Calculations on LaY7O12 [I212121] with r2SCAN meta-GGA yield a strongest infrared line of 350 cm-1, a strongest infrared line's intensity of 2551 km/mol, a total infrared intensity of 17037 km/mol and a highest polar longitudinal frequency of 612 cm-1.
With r2SCAN meta-GGA, we obtain for Lu2TiO5 [Pnma] a strongest infrared line of 320 cm-1, a strongest infrared line's intensity of 1871 km/mol, a total infrared intensity of 10118 km/mol and a highest polar longitudinal frequency of 806 cm-1.
Calculations on Sr2CaTe3 [P-3m1] with r2SCAN+rVV10 and r2SCAN yield a strongest infrared line of 150 cm-1, a strongest infrared line's intensity of 520 km/mol, a total infrared intensity of 1159 km/mol and a highest polar longitudinal frequency of 213 cm-1.
Calculations on MgHgSi2As4 [I-4] with r2SCAN meta-GGA yield a strongest infrared line of 388 cm-1, a strongest infrared line's intensity of 983 km/mol, a total infrared intensity of 2212 km/mol and a highest polar longitudinal frequency of 403 cm-1.
With r2SCAN+rVV10 and r2SCAN, we obtain for CH5FO4PSc [P2_12_12_1] a strongest infrared line of 1022 cm-1, a strongest infrared line's intensity of 974 km/mol, a total infrared intensity of 8207 km/mol and a highest polar longitudinal frequency of 3665 cm-1.
When FeO (rocksalt, Fm-3m) is measured, the zone-centre LO phonon is 16 THz, or 534 cm⁻¹ (nonstoichiometric Fe1-xO, infrared). Calculations on FeO [C2/m] with PBEsol+U yield a strongest infrared line of 390 cm-1, a strongest infrared line's intensity of 563 km/mol, a total infrared intensity of 1329 km/mol and a highest polar longitudinal frequency of 621 cm-1.
Calculations on Gd3NCl6 [P-1] with r2SCAN and HSE06 yield a strongest infrared line of 517 cm-1, a strongest infrared line's intensity of 755 km/mol, a total infrared intensity of 4081 km/mol and a highest polar longitudinal frequency of 566 cm-1.
Calculations on Mg2ZnF6 [Pnnm] with r2SCAN meta-GGA yield a strongest infrared line of 378 cm-1, a strongest infrared line's intensity of 359 km/mol, a total infrared intensity of 2219 km/mol and a highest polar longitudinal frequency of 582 cm-1.
Calculations on Y3InO6 [R-3] with r2SCAN meta-GGA yield a strongest infrared line of 340 cm-1, a strongest infrared line's intensity of 2127 km/mol, a total infrared intensity of 7820 km/mol and a highest polar longitudinal frequency of 628 cm-1.
Calculations on CaInMoF6 [P-31c] with r2SCAN+U and HSE06 yield a strongest infrared line of 417 cm-1, a strongest infrared line's intensity of 932 km/mol, a total infrared intensity of 2591 km/mol and a highest polar longitudinal frequency of 510 cm-1.
Calculations on NbSbF10 [P-1] with r2SCAN+rVV10 and r2SCAN yield a strongest infrared line of 689 cm-1, a strongest infrared line's intensity of 472 km/mol, a total infrared intensity of 2858 km/mol and a highest polar longitudinal frequency of 780 cm-1.
With r2SCAN+rVV10 and r2SCAN, we obtain for SrAg2SiSe3S [P1] a strongest infrared line of 498 cm-1, a strongest infrared line's intensity of 508 km/mol, a total infrared intensity of 1933 km/mol and a highest polar longitudinal frequency of 519 cm-1.